Simulation summary

HSE06 gives Ge_Al-N_O in α-aluminum(III) oxide (charge -1, spin 1/2, about C1 symmetry, nucleus: O with 3 Al at 1.81 to 1.94 Å and 1 Ge at 2.20 Å, 2.2 Å from the atom with the most spin) (remark: this charge is never the stable one) a smallest-magnitude principal value of the ¹⁷O hyperfine tensor of -38.6 MHz, an intermediate-magnitude principal value of the ¹⁷O hyperfine tensor of -38.6 MHz, a ¹⁷O A-tensor eigenvalue of largest magnitude of -64.0 MHz and an A_iso^core(¹⁷O) of 6.10 MHz.

HSE06 predicts that S_O-v_Ga in β-gallium sesquioxide (C2/m, no. 12) (charge 0, spin 1/2, on the Ga site with 4 O at a mean 1.84 Å and the O site with 3 Ga at a mean 1.87 Å, about C1 symmetry, nucleus: O with 3 Ga at 1.83 to 1.99 Å, 3.14 Å from the atom with the most spin) (remark: a lower, rearranged state exists) has a smallest-magnitude principal value of the ¹⁷O hyperfine tensor of -0.96 MHz, an intermediate-magnitude principal value of the ¹⁷O hyperfine tensor of -1.07 MHz, a ¹⁷O A-tensor eigenvalue of largest magnitude of -12.4 MHz and an A_iso^core(¹⁷O) of 3.05 MHz.

HSE06 gives Ga on Zr's site next to Hf on Zr's site in monoclinic ZrO2 (P21/c) (charge 0, spin 1/2, about C1 symmetry, nucleus: O with 1 Ga at 2.17 Å and 2 Zr at 2.28 to 2.29 Å, with the most spin) (remark: a lower, rearranged state exists) a smallest-magnitude principal value of the ¹⁷O hyperfine tensor of 80.1 MHz, an intermediate-magnitude principal value of the ¹⁷O hyperfine tensor of 82.3 MHz, a ¹⁷O A-tensor eigenvalue of largest magnitude of -307 MHz and an A_iso^core(¹⁷O) of 111 MHz.

HSE06 predicts that La_Zr-H_i in HfZrO4 (hafnium zirconate) (Pc, no. 7) (polar orthorhombic phase, Hf and Zr in alternate (001) planes, charge +1, spin 1/2, about C1 symmetry, nucleus: O with 1 O at 2.07 Å, 2 Hf at 2.19 to 2.34 Å and 2 Zr at 2.22 to 2.26 Å, 2.07 Å from the atom with the most spin) (remark: a lower, rearranged state exists) has a smallest-magnitude principal value of the ¹⁷O hyperfine tensor of -7.69 MHz, an intermediate-magnitude principal value of the ¹⁷O hyperfine tensor of -8.21 MHz, a ¹⁷O A-tensor eigenvalue of largest magnitude of -207 MHz and an A_iso^core(¹⁷O) of 56.8 MHz.